{"compound": "tetragonal Ba2TiTe4", "space_group": "I4/mmm, no. 139", "method": "DFT-PBEsol", "volume [Å³/atom]": 34.5}
{"compound": "trigonal ZrSiC2", "space_group": "P3m1, no. 156", "system": "P3m1 atomic arrangement with 12% mixed pairs", "method": "DFT-PBE", "volume [Å³/atom]": 13.4}
{"compound": "monoclinic Ca4SnPbO8", "space_group": "P2/m, no. 10", "system": "under biaxial strain of -2% in the (100) plane", "method": "DFT-PBE", "volume [Å³/atom]": 13.5}
{"compound": "trigonal NiCuAl3", "space_group": "P3m1, no. 156", "method": "SevenNet-l3i5 (machine-learned potential)", "volume [Å³/atom]": 14.3}
{"compound": "tetragonal TiNbO4", "space_group": "I-4m2, no. 119", "system": "uniaxially strained by +4.5% along [001]", "method": "MACE-MPA-0 (machine-learned potential)", "volume [Å³/atom]": 12.8}
{"compound": "β-indium monoselenide", "method": "PBE+D3(BJ)", "volume [Å³/atom]": 29.5}
{"compound": "ScLuO3", "space_group": "P21/m", "method": "DFT-PBEsol", "volume [Å³/atom]": 11.8}
{"compound": "YAl2P", "space_group": "P6222", "method": "PET-OMat-S (machine-learned potential)", "volume [Å³/atom]": 20.5}